According to r2SCAN+rVV10, orthorhombic V5As2Se4 in Pnnm, #58 has a largest site-resolved magnetic moment of 1.98 μB, a magnetization of 0.00 T and a modulus of the electron spin polarization P(EF) of 0.00 %.
At the r2SCAN level, monoclinic Ba2La2NiAs4 in P21/c, #14 shows an enthalpy of formation of -1.35 eV per atom.
At the PBEsol level, tetragonal Ca2NiRh5B2 in P4/mbm, #127 shows a largest site-resolved magnetic moment of 0.63 μB, a magnetization of 0.09 T, a modulus of the electron spin polarization P(EF) of 39 % and a min(E_non-FM) − EFM of 8 meV per magnetic atom.
At the diffusion Monte Carlo on cohesion (with LDA's fixed nodes) level, rhombohedral Ca3N2 in R-3c, #167 shows a cohesive energy E_coh from diffusion quantum Monte Carlo of 3.89 eV per atom.
According to r2SCAN+rVV10, trigonal Ga2SbAs3 in P3m1, #156 has a ρ of 5.72 g/cm³, an E_compound − E_competing phases of 42 meV per atom, an energy of cohesion of 3.26 eV per atom and a D(EF) of 0.04 per eV per atom.
According to r2SCAN, tetragonal NaSmAu5Al6 in I4mm, #107 has a ρ of 8.61 g/cm³, an E_compound − E_competing phases of 34 meV per atom and a D(EF) of 0.38 per eV per atom.
At the r2SCAN+U+rVV10 level, GaSb3O6 in Cc (no spin) shows a calculated direct band gap of 2.44 eV.
At the r2SCAN+rVV10 level, triclinic Sc2V3Sb4 in P-1, #2 shows a calculated Eg of 0.00 eV.